Calculated properties

A film, in (112̄0) orientation, of ZnBeS₂ (~7 Å slab cut parallel to the {110} planes of the cubic parent structure) was studied in TASK, where its CBM depth below vacuum equals 2.23 eV.
The (100) surface plane of orthorhombic Ga₄InAs₄Sb (Imm2) (8.3 Å thick film) was studied in r²SCAN+D3(BJ), where its CBM depth below vacuum equals 3.92 eV.
Within PBEsol, the (100) surface plane of tetragonal ordered In₀.₈Ga₀.₂As (I4̄) (9.5 Å thick film) is found to have a CBM depth below vacuum of 3.98 eV.
The (11-20) surface of KInSbH (R3m) (6.8 Å film) was studied in r2SCAN, where its CBM depth below vacuum equals 3.24 eV.
Within PBEsol, the (110) surface plane of orthorhombic InRbPo (Cmcm) (8.9 Å thick film) is found to have a CBM depth below vacuum of 3.59 eV.
The (101) surface plane of tetragonal Rb₂TeBr₄I₂ (I4/m) (6.4 Å thick film) was studied in r2SCAN, where its CBM depth below vacuum equals 3.94 eV.
The (100) surface of Cd3Zn2S5 (C2) (17.9 Å film) was studied in HSE06, where its CBM depth below vacuum equals 4.67 eV.
Within PBEsol, the (001) surface plane of orthorhombic MgSrGe (Pnma) (4.2 Å thick film) is found to have a CBM depth below vacuum of 2.09 eV.
The (11-20) surface of MgSnCoF6 (P312) (8.0 Å film) was studied in r2SCAN, where its CBM depth below vacuum equals 3.82 eV.
The (100) surface plane of tetragonal Zn₂HgTe₃ (I4̄m2) (4.4 Å thick film) was studied in HSE06, where its CBM depth below vacuum equals 3.19 eV.
The (112̄0) surface plane of trigonal lutetium oxyselenide (P3̄m1) (3.7 Å thick film) was studied in PBEsol, where its CBM depth below vacuum equals 2.92 eV.
Within r²SCAN+D3(BJ)-ATM, the (100) surface plane of orthorhombic In₃AsSSe₂ (Pmn2₁) (8.2 Å thick film) is found to have a CBM depth below vacuum of 4.35 eV.